Computed values

| compound | symmetry | system | method | remark | result |
|---|---|---|---|---|---|
| intermetallic LaScNi10 | Pmmm | neutral Ni vacancy defect (site 5 of 5), 24-atom host supercell, chemical potentials taken from the elemental phases | PET-OMat-S (machine-learned potential) | - | formation enthalpy 1.6 eV |
| Au | Fm-3m | Na substituting for Au, 1 in 27 | AM05 | doubtful: it includes the strain energy of another functional's geometry | energy of substitution -0.5 eV |
| Cr2TiZr2N5 | R3m | neutral Cr vacancy (site 1 of 2), 40-atom cell, from the pure elements | DFT (r2SCAN) | not the ground state; doubtful: the cell isn't fully relaxed | formation enthalpy 1.3 eV |
| C-type yttrium(III) oxide | - | Pb dopant on an Y site (site 1 of 2), substituted fraction x = 1/16 | vdW-DF-cx | doubtful: it includes the strain energy of another functional's geometry | energy of substitution 7.5 eV |